Simulation summary

crystal	space group	theory	magnetisation μ0M in r2SCAN [T]
LaCrIrO6	P312	DFT (r2SCAN)	0.00
BFeW	Pnma	DFT (r2SCAN)	0.00
BiFe2KO5	P4/mmm	DFT (r2SCAN)	0.00